Simulation summary

With r²SCAN, we obtain for ZrRhAu2 (P4/nmm) an interband ε_2 at 0.5 eV of 41, an interband ε_2 at 0.75 eV of 30, an interband ε_2 at 1 eV of 18, an interband ε_2 at 1.25 eV of 19, an interband ε_2 at 1.5 eV of 20 and an interband ε_2 at 2 eV of 18.
With r2SCAN+rVV10, we obtain for PtBr2 (P21/c) a ΔE_hull of 34 meV/atom, an E_coh of 3.29 eV atom⁻¹, a crystallographic density D_x of 7.32 g cm⁻³ and a formation energy E_f calculated with spin–orbit coupling (SOC) of -0.232 eV atom⁻¹. When PtBr2 (phase not stated) is measured, the cohesive energy is 2.96 eV per atom (heats of formation), the density is 6.652 g/cm³ and the formation enthalpy is -82 kJ/mol (298 K).
With r2SCAN+rVV10 shifted to the HSE06 gap, we obtain for C10H9Cl4N3Pt (P21/m) a long-wavelength index of refraction of 2.00, an electronic part of the relative permittivity (ε_el) of 4.00, a real part of the complex refractive index at 589 nm of 2.10, a long-wavelength Δn of 0.234, an optical birefringence at 589 nm of 0.269 and a direct absorption edge (α = 1 μm⁻¹) of 3.03 eV.
With HSE06, we obtain for Sr3Ru4O12 (I4/mmm) a calculated bandgap energy of 0.0 eV.